Calculated properties

With PBEsol + Boltzmann transport with a constant mean free path, we obtain for ClGa$_{4}$La$_{3}$ (space group I4/mcm, no. 140) (at the r2SCAN equilibrium geometry) (remark: not checked against measurements) a three-axis average of the transverse orbital MR at a field-mean free path product of 100 T nm of 3.1 %, a three-axis average of the transverse orbital MR at a field-mean free path product of 1000 T nm of 86 %, an orbital contribution to the longitudinal magnetoresistance at Bλ = 100 T nm, averaged over x, y and z of 0.84 % and an orbital contribution to the longitudinal magnetoresistance at Bλ = 1000 T nm, averaged over x, y and z of 13 %.

With LAK + Boltzmann transport with a constant mean free path, we obtain for ScPtZn (space group Cmcm) (r2SCAN structure, axes a < c < b) (remark: not checked against measurements) a three-axis average of the transverse orbital MR at a field-mean free path product of 100 T nm of 1.4 %, a three-axis average of the transverse orbital MR at a field-mean free path product of 1000 T nm of 34 %, an orbital contribution to the longitudinal magnetoresistance at Bλ = 100 T nm, averaged over x, y and z of 0.70 % and an orbital contribution to the longitudinal magnetoresistance at Bλ = 1000 T nm, averaged over x, y and z of 18 %.

With PBEsol + Boltzmann transport with a constant mean free path, we obtain for ScRuSi (space group Pnma) (r2SCAN structure, axes b < a < c) (remark: not checked against measurements) a three-axis average of the transverse orbital MR at a field-mean free path product of 100 T nm of 1.4 %, a three-axis average of the transverse orbital MR at a field-mean free path product of 1000 T nm of 42 %, an orbital contribution to the longitudinal magnetoresistance at Bλ = 100 T nm, averaged over x, y and z of 0.81 % and an orbital contribution to the longitudinal magnetoresistance at Bλ = 1000 T nm, averaged over x, y and z of 19 %.

Calculations on BaMg$_{2}$Pb$_{2}$ (space group P4/nmm, no. 129) (at the r2SCAN equilibrium geometry) with r²SCAN + spin-orbit coupling + Boltzmann transport with a constant mean free path (remark: not checked against measurements) yield a three-axis average of the transverse orbital MR at a field-mean free path product of 100 T nm of 3.1 %, a three-axis average of the transverse orbital MR at a field-mean free path product of 1000 T nm of 100 %, an orbital contribution to the longitudinal magnetoresistance at Bλ = 100 T nm, averaged over x, y and z of 0.86 % and an orbital contribution to the longitudinal magnetoresistance at Bλ = 1000 T nm, averaged over x, y and z of 16 %.

Calculations on L12 Pd$_{3}$Sc (at the r2SCAN equilibrium geometry) with PBEsol + Boltzmann transport with a constant mean free path (remark: not checked against measurements) yield a three-axis average of the transverse orbital MR at a field-mean free path product of 100 T nm of 1.0 %, a three-axis average of the transverse orbital MR at a field-mean free path product of 1000 T nm of 28 %, an orbital contribution to the longitudinal magnetoresistance at Bλ = 100 T nm, averaged over x, y and z of 0.46 % and an orbital contribution to the longitudinal magnetoresistance at Bλ = 1000 T nm, averaged over x, y and z of 11 %.

With r²SCAN + spin-orbit coupling + Boltzmann transport with a constant mean free path, we obtain for Y5Ir3 (space group P63/mcm) (r2SCAN structure) (remark: not checked against measurements; the structure isn't fully relaxed) a three-axis average of the transverse orbital MR at a field-mean free path product of 100 T nm of 2.7 %, a three-axis average of the transverse orbital MR at a field-mean free path product of 1000 T nm of 75 %, an orbital contribution to the longitudinal magnetoresistance at Bλ = 100 T nm, averaged over x, y and z of 1.0 % and an orbital contribution to the longitudinal magnetoresistance at Bλ = 1000 T nm, averaged over x, y and z of 19 %.

Calculations on Ga$_{3}$Ta$_{5}$ (space group I4/mcm, no. 140) (at the r2SCAN equilibrium geometry) with PBEsol + Boltzmann transport with a constant mean free path (remark: not checked against measurements) yield a three-axis average of the transverse orbital MR at a field-mean free path product of 100 T nm of 3.8 %, a three-axis average of the transverse orbital MR at a field-mean free path product of 1000 T nm of 66 %, an orbital contribution to the longitudinal magnetoresistance at Bλ = 100 T nm, averaged over x, y and z of 1.8 % and an orbital contribution to the longitudinal magnetoresistance at Bλ = 1000 T nm, averaged over x, y and z of 26 %.

With r²SCAN + Boltzmann transport with a constant mean free path, we obtain for ZrRuAs (space group P-62m) (r2SCAN structure) (remark: not checked against measurements) a three-axis average of the transverse orbital MR at a field-mean free path product of 100 T nm of 2.7 %, a three-axis average of the transverse orbital MR at a field-mean free path product of 1000 T nm of 59 %, an orbital contribution to the longitudinal magnetoresistance at Bλ = 100 T nm, averaged over x, y and z of 1.4 % and an orbital contribution to the longitudinal magnetoresistance at Bλ = 1000 T nm, averaged over x, y and z of 29 %.